the reaction Rh(cyclo[CCH2CH2CHCHCH2CH2CH])(acac)* → Rh(acac)* + cyclo[CCH2CH2CHCHCH2CH2CH]* on Rh(211), acac: acetylacetonate; rev-vdW-DF2; magnitude of the transition state's imaginary frequency (rigid slab) 106 cm-1; net Bader charge on the adsorbate in the transition state -0.68 e; zero-point correction to the forward barrier 0.00 eV
the reaction Mo(CH2CHCHCH2)3* → Mo(CH2CHCHCH2)2(CH2CHCHCH)* + H* on Mo(110); rev-vdW-DF2; magnitude of the transition state's imaginary frequency (rigid slab) 783 cm-1; net Bader charge on the adsorbate in the transition state -3.15 e; zero-point correction to the forward barrier -0.13 eV